{"formula": "non-crystalline Ga-Zn oxide of metal composition Ga:Zn = 5:1", "case": "Ga atom (neighbours O at 1.81, 1.82, 1.82 and 1.93 Å; nearest metal Ga at 2.87 Å; 3.09 Å from the defect) at an O vacancy with one H 2.2 Å away (charge 0; as H on metal; the missing O was bonded to 2 Ga and 1 Zn; the metals nearest to the vacant site are Ga at 1.8 Å, Ga at 2.0 Å, Zn at 2.4 Å, Ga at 3.1 Å and Ga at 3.1 Å)", "xc": "HSE06 on r2SCAN geometries", "remark": "a learned potential made the glass; this form is never the stable one in HSE06", "net s spin on the atom (in its PAW sphere) [electrons]": -0.002, "net p spin on the atom (in its PAW sphere) [electrons]": -0.003, "net d spin on the atom (in its PAW sphere) [electrons]": 0.000}
{"formula": "non-crystalline In-Zn oxide of metal composition In:Zn = 1:5", "case": "O atom (neighbours Zn at 2.00 Å (which has 4 O), Zn at 2.00 Å (4 O), Zn at 2.06 Å (4 O), Zn at 2.08 Å (3 O), Zn at 2.20 Å (4 O); 4.05 Å from the defect) at an O vacancy holding one H (charge 0; as H on metal; the missing O was bonded to 1 In and 3 Zn; nearest metals Zn at 1.7 Å, Zn at 2.0 Å, Zn at 2.2 Å, In at 2.7 Å and Zn at 3.2 Å)", "xc": "HSE06 on r2SCAN geometries", "remark": "a learned potential made the glass", "net s spin on the atom (in its PAW sphere) [electrons]": 0.006, "net p spin on the atom (in its PAW sphere) [electrons]": 0.083}
{"formula": "low-density a-InGaZnO₄ (ρ = 5.53 g/cm³)", "case": "Zn atom (neighbours O at 1.85, 1.90 and 1.93 Å; nearest metal Ga at 3.01 Å; 2.41 Å from the defect) at an O vacancy with one H 2.4 Å away (charge 0; as H on metal; the missing O was bonded to 2 In and 1 Zn; the metals nearest to the vacant site are In at 1.9 Å, In at 2.3 Å, Zn at 2.4 Å, In at 3.2 Å and Zn at 3.3 Å)", "xc": "LAK on r2SCAN geometries", "remark": "a learned potential made the glass; this form is never the stable one in HSE06", "net s spin on the atom (in its PAW sphere) [electrons]": 0.000, "net p spin on the atom (in its PAW sphere) [electrons]": 0.003, "net d spin on the atom (in its PAW sphere) [electrons]": 0.006}
{"formula": "non-crystalline In-Ga oxide of metal composition In:Ga = 1:1", "case": "In atom (neighbours O at 2.10, 2.12, 2.18, 2.24, 2.26 and 2.44 Å; nearest metal Ga at 3.06 Å; 4.8 Å from the defect) at an O vacancy with one H 3.2 Å away (charge 0; as H on metal; the missing O was bonded to 1 In and 2 Ga; the metals nearest to the vacant site are In at 1.6 Å, Ga at 2.0 Å, Ga at 2.7 Å, Ga at 3.5 Å and In at 3.7 Å)", "xc": "LAK on r2SCAN geometries", "remark": "a learned potential made the glass; this form is never the stable one in HSE06", "net s spin on the atom (in its PAW sphere) [electrons]": 0.002, "net p spin on the atom (in its PAW sphere) [electrons]": 0.001, "net d spin on the atom (in its PAW sphere) [electrons]": 0.001}
{"formula": "amorphous InGaZnO_x (In/Ga/Zn molar ratio 2/1/2)", "case": "H atom (neighbours Ga at 1.61 Å (which has 3 O), Zn at 1.86 Å (3 O); nearest O at 2.65 and 2.72 Å) at an O vacancy holding one H (charge 0; as H on metal; the missing O was bonded to 2 Ga and 1 Zn; nearest metals Ga at 1.7 Å, Zn at 1.9 Å, Ga at 2.3 Å, Zn at 3.0 Å and In at 3.4 Å)", "xc": "LAK on r2SCAN geometries", "remark": "a learned potential made the glass; it may ionize in a larger cell; this form is never the stable one in HSE06", "net s spin on the atom (in its PAW sphere) [electrons]": 0.018}
{"formula": "amorphous InGaZnO_x (In/Ga/Zn molar ratio 3/1/1)", "case": "In atom (neighbours O at 2.08, 2.13, 2.13, 2.14 and 2.26 Å; nearest metal Zn at 3.15 Å; 5.05 Å from the defect) at an O vacancy holding one H (charge 0; as H on metal; the missing O was bonded to 2 In and 1 Zn; nearest metals In at 1.9 Å, Zn at 2.0 Å, In at 2.5 Å, Ga at 3.3 Å and In at 3.5 Å)", "xc": "DFT-r2SCAN", "remark": "a learned potential made the glass; it may ionize in a larger cell; this form is never the stable one in HSE06", "net s spin on the atom (in its PAW sphere) [electrons]": 0.004, "net p spin on the atom (in its PAW sphere) [electrons]": 0.001, "net d spin on the atom (in its PAW sphere) [electrons]": 0.000}
{"formula": "non-crystalline Ga-Zn oxide of metal composition Ga:Zn = 1:5", "case": "Zn atom (neighbours O at 1.93, 1.93 and 2.00 Å; nearest metal Ga at 2.83 Å; 2.03 Å from the defect) at an O vacancy (charge +1; the missing O was bonded to 1 Ga and 3 Zn; nearest metals Ga at 1.7 Å, Zn at 2.0 Å, Zn at 2.6 Å, Zn at 2.8 Å and Ga at 3.2 Å)", "xc": "DFT-r2SCAN", "remark": "a learned potential made the glass; this form is never the stable one in HSE06", "net s spin on the atom (in its PAW sphere) [electrons]": 0.023, "net p spin on the atom (in its PAW sphere) [electrons]": 0.037, "net d spin on the atom (in its PAW sphere) [electrons]": 0.016}
{"formula": "amorphous InGaZnO_x (In/Ga/Zn molar ratio 1/3/6)", "case": "Zn atom (neighbours O at 2.00, 2.01 and 2.04 Å; H at 1.69 Å; nearest metal Zn at 2.85 Å; 1.69 Å from the defect) at an O vacancy holding one H (charge 0; as H on metal; the missing O was bonded to 1 Ga and 3 Zn; nearest metals Zn at 1.6 Å, Ga at 1.8 Å, Zn at 2.2 Å, Zn at 2.7 Å and Zn at 3.5 Å)", "xc": "DFT-r2SCAN", "remark": "a learned potential made the glass; this form is never the stable one in HSE06", "net s spin on the atom (in its PAW sphere) [electrons]": 0.004, "net p spin on the atom (in its PAW sphere) [electrons]": 0.005, "net d spin on the atom (in its PAW sphere) [electrons]": 0.008}
{"formula": "amorphous In-Zn oxide (In:Zn = 1:2)", "case": "H atom (neighbours Zn at 1.65 Å (which has 4 O), In at 1.85 Å (4 O); nearest O at 2.57 and 2.69 Å) at an O vacancy with one H 2.4 Å away (charge 0; as H on metal; the missing O was bonded to 2 In and 1 Zn; the metals nearest to the vacant site are In at 1.8 Å, Zn at 1.8 Å, In at 2.4 Å, In at 3.1 Å and Zn at 3.7 Å)", "xc": "LAK on r2SCAN geometries", "remark": "a learned potential made the glass; this form is never the stable one in HSE06", "net s spin on the atom (in its PAW sphere) [electrons]": 0.005}
{"formula": "non-crystalline In-Zn oxide of metal composition In:Zn = 5:1", "case": "In atom (neighbours O at 2.15, 2.15, 2.18, 2.18 and 2.39 Å; H at 1.96 Å; nearest metal Zn at 2.87 Å; 1.96 Å from the defect) at an O vacancy holding one H (charge 0; as H on metal; the missing O was bonded to 4 In; nearest metals In at 1.8 Å, In at 2.4 Å, In at 2.7 Å, In at 2.7 Å and Zn at 3.4 Å)", "xc": "HSE06 on r2SCAN geometries", "remark": "a learned potential made the glass; it may ionize in a larger cell; this form is never the stable one in HSE06", "net s spin on the atom (in its PAW sphere) [electrons]": 0.002, "net p spin on the atom (in its PAW sphere) [electrons]": 0.004, "net d spin on the atom (in its PAW sphere) [electrons]": 0.003}
{"formula": "glassy Ga₂O₃", "case": "O atom (neighbours Ga at 1.89 Å (which has 4 O), Ga at 1.97 Å (4 O), Ga at 2.02 Å (4 O); 2.01 Å from the defect) at an O vacancy (charge +1; the missing O was bonded to 3 Ga; nearest metals Ga at 1.9 Å, Ga at 2.2 Å, Ga at 3.1 Å, Ga at 3.1 Å and Ga at 3.2 Å)", "xc": "DFT-r2SCAN", "remark": "a learned potential made the glass; this form is never the stable one in HSE06", "net s spin on the atom (in its PAW sphere) [electrons]": 0.011, "net p spin on the atom (in its PAW sphere) [electrons]": 0.074}
{"formula": "amorphous InGaZnO_x (In/Ga/Zn molar ratio 10/1/1)", "case": "In atom (neighbours O at 2.16, 2.16, 2.18, 2.19, 2.27 and 2.42 Å; nearest metal In at 3.22 Å; 6.21 Å from the defect) at an O vacancy holding one H (charge 0; as H on metal; the missing O was bonded to 2 In and 1 Ga; nearest metals Ga at 2.1 Å, In at 2.4 Å, In at 2.8 Å, In at 3.2 Å and In at 3.5 Å)", "xc": "LAK on r2SCAN geometries", "remark": "a learned potential made the glass; it may ionize in a larger cell; this form is never the stable one in HSE06", "net s spin on the atom (in its PAW sphere) [electrons]": 0.003, "net p spin on the atom (in its PAW sphere) [electrons]": 0.002, "net d spin on the atom (in its PAW sphere) [electrons]": 0.001}
{"formula": "amorphous InGaZnO_x (In/Ga/Zn molar ratio 3/2/1)", "case": "O atom (neighbours Ga at 1.85 Å (which has 3 O), Ga at 1.92 Å (4 O), Zn at 2.48 Å (5 O), In at 2.49 Å (6 O); 2.53 Å from the defect) at an O vacancy with one H 3.4 Å away (charge 0; as H on metal; the missing O was bonded to 2 In and 2 Ga; the metals nearest to the vacant site are Ga at 1.9 Å, In at 2.0 Å, Zn at 2.2 Å, Ga at 2.9 Å and Zn at 3.7 Å)", "xc": "DFT-r2SCAN", "remark": "a learned potential made the glass; this form is never the stable one in HSE06", "net s spin on the atom (in its PAW sphere) [electrons]": 0.005, "net p spin on the atom (in its PAW sphere) [electrons]": 0.058}
{"formula": "amorphous In-Ga oxide (In:Ga = 1:2)", "case": "O atom (neighbours Ga at 1.80 Å (which has 3 O), In at 2.10 Å (6 O), In at 2.24 Å (7 O); 2.86 Å from the defect) at an O vacancy with one H 2.4 Å away (charge 0; as H on metal; the missing O was bonded to 2 In and 1 Ga; the metals nearest to the vacant site are Ga at 1.7 Å, In at 2.0 Å, In at 2.6 Å, In at 3.1 Å and Ga at 3.5 Å)", "xc": "LAK on r2SCAN geometries", "remark": "a learned potential made the glass; this form is never the stable one in HSE06", "net s spin on the atom (in its PAW sphere) [electrons]": 0.006, "net p spin on the atom (in its PAW sphere) [electrons]": 0.054}
{"formula": "amorphous In-Ga-Zn oxide (In:Ga:Zn = 1:1:2)", "case": "O atom (neighbours Zn at 1.98 Å (which has 4 O), Zn at 2.01 Å (2 O), In at 2.19 Å (6 O), In at 2.26 Å (5 O); 2.77 Å from the defect) at an O vacancy with one H 2.1 Å away (charge 0; as H on metal; the missing O was bonded to 1 In, 1 Ga and 2 Zn; the metals nearest to the vacant site are Zn at 1.6 Å, Zn at 1.9 Å, In at 2.2 Å, Ga at 3.0 Å and Ga at 3.5 Å)", "xc": "LAK on r2SCAN geometries", "remark": "a learned potential made the glass; it may ionize in a larger cell; this form is never the stable one in HSE06", "net s spin on the atom (in its PAW sphere) [electrons]": 0.003, "net p spin on the atom (in its PAW sphere) [electrons]": 0.036}
{"formula": "non-crystalline In-Ga oxide of metal composition In:Ga = 3:1", "case": "In atom (neighbours O at 2.08, 2.09, 2.10, 2.14 and 2.20 Å; nearest metal In at 3.16 Å; 4.67 Å from the defect) at an O vacancy (charge +1; the missing O was bonded to 2 In and 1 Ga; nearest metals Ga at 1.7 Å, In at 2.3 Å, In at 2.4 Å, In at 3.1 Å and Ga at 3.5 Å)", "xc": "HSE06 on r2SCAN geometries", "remark": "a learned potential made the glass; this form is never the stable one in HSE06", "net s spin on the atom (in its PAW sphere) [electrons]": 0.002, "net p spin on the atom (in its PAW sphere) [electrons]": 0.001, "net d spin on the atom (in its PAW sphere) [electrons]": 0.001}
{"formula": "amorphous In-Ga-Zn oxide (In:Ga:Zn = 4:1:1)", "case": "O atom (neighbours Ga at 1.90 Å (which has 3 O), In at 2.12 Å (5 O), In at 2.47 Å (6 O); 3.36 Å from the defect) at an O vacancy holding one H (charge 0; as H on metal; the missing O was bonded to 3 In; nearest metals In at 1.9 Å, In at 2.3 Å, In at 2.8 Å, In at 3.1 Å and Ga at 3.1 Å)", "xc": "DFT-r2SCAN", "remark": "a learned potential made the glass; the structure isn't a minimum in HSE06; this form is never the stable one in HSE06", "net s spin on the atom (in its PAW sphere) [electrons]": 0.008, "net p spin on the atom (in its PAW sphere) [electrons]": 0.090}
{"formula": "amorphous In-Ga-Zn oxide (In:Ga:Zn = 1:2:1)", "case": "In atom (neighbours O at 2.05, 2.07, 2.07 and 2.14 Å; nearest metal Zn at 3.00 Å; 3.61 Å from the defect) at an O vacancy holding one H (charge 0; as H on metal; the missing O was bonded to 1 In and 2 Ga; nearest metals Ga at 1.8 Å, Ga at 2.3 Å, Ga at 3.1 Å, In at 3.4 Å and Ga at 3.5 Å)", "xc": "LAK on r2SCAN geometries", "remark": "a learned potential made the glass; this form is never the stable one in HSE06", "net s spin on the atom (in its PAW sphere) [electrons]": 0.001, "net p spin on the atom (in its PAW sphere) [electrons]": 0.000, "net d spin on the atom (in its PAW sphere) [electrons]": 0.000}
{"formula": "amorphous InGaZnO_x (In/Ga/Zn molar ratio 1/4/1)", "case": "O atom (neighbours Ga at 1.78 Å (which has 3 O), Ga at 1.85 Å (4 O); H at 2.20 Å; 2.04 Å from the defect) at an O vacancy with one H 3.7 Å away (charge 0; as H on metal; the missing O was bonded to 3 Ga; the metals nearest to the vacant site are Ga at 1.5 Å, Zn at 2.1 Å, Ga at 2.6 Å, Ga at 3.1 Å and In at 4.0 Å)", "xc": "LAK on r2SCAN geometries", "remark": "a learned potential made the glass; this form is never the stable one in HSE06", "net s spin on the atom (in its PAW sphere) [electrons]": 0.004, "net p spin on the atom (in its PAW sphere) [electrons]": 0.092}
{"formula": "amorphous InGaZnO_x (In/Ga/Zn molar ratio 1/1/4)", "case": "Zn atom (neighbours O at 1.93, 1.95, 1.96 and 2.04 Å; nearest metal Zn at 2.82 Å; 4.26 Å from the defect) at an O vacancy (charge +1; the missing O was bonded to 4 Zn; nearest metals Zn at 1.8 Å, Zn at 2.1 Å, Zn at 3.1 Å, Zn at 3.2 Å and In at 3.4 Å)", "xc": "DFT-r2SCAN", "remark": "a learned potential made the glass; it may ionize in a larger cell; this form is never the stable one in HSE06", "net s spin on the atom (in its PAW sphere) [electrons]": 0.002, "net p spin on the atom (in its PAW sphere) [electrons]": 0.001, "net d spin on the atom (in its PAW sphere) [electrons]": 0.001}
{"formula": "amorphous InGaZnO_x (In/Ga/Zn molar ratio 5/1/3)", "case": "O atom (neighbours Zn at 1.98 Å (which has 4 O), In at 2.18 Å (5 O), In at 2.23 Å (6 O), In at 2.29 Å (5 O); 2.73 Å from the defect) at an O vacancy with one H 2.4 Å away (charge 0; as H on metal; the missing O was bonded to 2 In, 1 Ga and 1 Zn; the metals nearest to the vacant site are In at 2.0 Å, In at 2.0 Å, In at 2.6 Å, In at 3.3 Å and Ga at 3.5 Å)", "xc": "LAK on r2SCAN geometries", "remark": "a learned potential made the glass; the structure isn't a minimum in HSE06; it may ionize in a larger cell; this form is never the stable one in HSE06", "net s spin on the atom (in its PAW sphere) [electrons]": 0.011, "net p spin on the atom (in its PAW sphere) [electrons]": 0.056}
{"formula": "amorphous In-Ga oxide (In:Ga = 1:5)", "case": "O atom (neighbours Ga at 1.82 Å (which has 3 O), Ga at 1.87 Å (4 O), Ga at 1.91 Å (5 O); 3.06 Å from the defect) at an O vacancy holding one H (charge 0; as H on metal; the missing O was bonded to 1 In and 2 Ga; nearest metals Ga at 1.8 Å, Ga at 2.2 Å, In at 2.2 Å, Ga at 2.9 Å and Ga at 3.3 Å)", "xc": "DFT-r2SCAN", "remark": "a learned potential made the glass; it may ionize in a larger cell; this form is never the stable one in HSE06", "net s spin on the atom (in its PAW sphere) [electrons]": 0.006, "net p spin on the atom (in its PAW sphere) [electrons]": 0.036}
{"formula": "amorphous In-Ga oxide (In:Ga = 2:1)", "case": "In atom (neighbours O at 2.07, 2.12, 2.15, 2.24 and 2.36 Å; nearest metal Ga at 2.97 Å; 2.45 Å from the defect) at an O vacancy holding one H (charge 0; as H on metal; the missing O was bonded to 2 In and 2 Ga; nearest metals In at 1.8 Å, Ga at 2.1 Å, In at 2.5 Å, Ga at 2.9 Å and In at 3.0 Å)", "xc": "DFT-r2SCAN", "remark": "a learned potential made the glass; it may ionize in a larger cell; this form is never the stable one in HSE06", "net s spin on the atom (in its PAW sphere) [electrons]": 0.037, "net p spin on the atom (in its PAW sphere) [electrons]": 0.043, "net d spin on the atom (in its PAW sphere) [electrons]": 0.013}
{"formula": "amorphous Ga-Zn oxide (Ga:Zn = 1:2)", "case": "Zn atom (neighbours O at 1.90, 2.00, 2.05 and 2.16 Å; nearest metal Zn at 2.78 Å; 5.09 Å from the defect) at an O vacancy holding one H (charge 0; as H on metal; the missing O was bonded to 1 Ga and 3 Zn; nearest metals Ga at 2.0 Å, Zn at 2.0 Å, Zn at 2.3 Å, Zn at 2.4 Å and Ga at 3.6 Å)", "xc": "DFT-r2SCAN", "remark": "a learned potential made the glass; this form is never the stable one in HSE06", "net s spin on the atom (in its PAW sphere) [electrons]": 0.002, "net p spin on the atom (in its PAW sphere) [electrons]": 0.001, "net d spin on the atom (in its PAW sphere) [electrons]": 0.001}
{"formula": "non-crystalline Ga-Zn oxide of metal composition Ga:Zn = 2:1", "case": "Ga atom (neighbours O at 1.87, 1.88 and 1.93 Å; nearest metal Zn at 2.83 Å; 1.86 Å from the defect) with the most spin in its sphere at an O vacancy (charge +1; the missing O was bonded to 2 Ga and 1 Zn; nearest metals Ga at 1.9 Å, Zn at 2.2 Å, Ga at 2.7 Å, Ga at 3.1 Å and Ga at 3.3 Å)", "xc": "HSE06 on r2SCAN geometries", "remark": "a learned potential made the glass; this form is never the stable one in HSE06", "net s spin on the atom (in its PAW sphere) [electrons]": 0.154, "net p spin on the atom (in its PAW sphere) [electrons]": 0.110, "net d spin on the atom (in its PAW sphere) [electrons]": 0.006}
{"formula": "amorphous InGaZnO_x (In/Ga/Zn molar ratio 2/3/1)", "case": "O atom (neighbours Ga at 1.82 Å (which has 4 O), In at 2.10 Å (6 O), In at 2.17 Å (3 O); 2.78 Å from the defect) at an O vacancy with one H 3.0 Å away (charge 0; as H on metal; the missing O was bonded to 2 Ga and 1 Zn; the metals nearest to the vacant site are Zn at 2.1 Å, In at 2.1 Å, In at 2.5 Å, Ga at 3.2 Å and Ga at 3.6 Å)", "xc": "DFT-r2SCAN", "remark": "a learned potential made the glass; this form is never the stable one in HSE06", "net s spin on the atom (in its PAW sphere) [electrons]": 0.007, "net p spin on the atom (in its PAW sphere) [electrons]": 0.050}
{"formula": "amorphous InGaZnO_x (In/Ga/Zn molar ratio 5/1/6)", "case": "H atom (neighbours Zn at 1.65 Å (which has 3 O), In at 1.88 Å (5 O); nearest O at 2.44 and 2.66 Å) at an O vacancy with one H 2.7 Å away (charge 0; as H on metal; the missing O was bonded to 1 In and 3 Zn; the metals nearest to the vacant site are Zn at 1.9 Å, Zn at 2.0 Å, In at 2.2 Å, Zn at 2.2 Å and Zn at 3.1 Å)", "xc": "LAK on r2SCAN geometries", "remark": "a learned potential made the glass; it may ionize in a larger cell; this form is never the stable one in HSE06", "net s spin on the atom (in its PAW sphere) [electrons]": 0.006}